According to RPBE, a single Mo adatom on Co(0001) with 0.25 ML Bi substituted into the top layer (remark: the adatom is metastable, as it's lower once it enters or rearranges the surface; the added element's arrangement is assumed) has an adatom–surface-atom exchange energy of -2.140 eV.
According to r²SCAN+rVV10, an isolated Al adatom on Al(111) with 0.25 ML of Ge substituted into the surface layer (remark: the added element's arrangement is assumed) has an adatom–surface-atom exchange energy of -1.005 eV.
According to r²SCAN+rVV10, a single Mo adatom on Mo(110) with Sb in a quarter of its top layer (remark: the added element's arrangement is assumed) has an adatom–surface-atom exchange energy of -2.638 eV.
At the r²SCAN+rVV10 level, a single Ru adatom on Cu(100) under 3% of biaxial compression shows an adatom–surface-atom exchange energy of -0.716 eV.
At the r²SCAN+rVV10 level, an isolated Cu adatom on one Ag layer pseudomorphic with W(110) (remark: the clean slab's structure differs between functionals; the added element's arrangement is assumed) shows an adatom–surface-atom exchange energy of -0.809 eV.
According to r²SCAN+rVV10, a single Mo adatom on Ta(110) with 0.25 ML Al substituted into the top layer (remark: the added element's arrangement is assumed) has an adatom–surface-atom exchange energy of -1.013 eV.
According to PBEsol, an isolated Cu adatom on one Ni layer pseudomorphic with Ru(0001) (remark: the added element's arrangement is assumed) has an adatom–surface-atom exchange energy of 0.386 eV.
According to PBEsol, Ir/Ti(0001) (single adatom, 3% biaxial tensile strain) has an adatom–surface-atom exchange energy of -0.228 eV.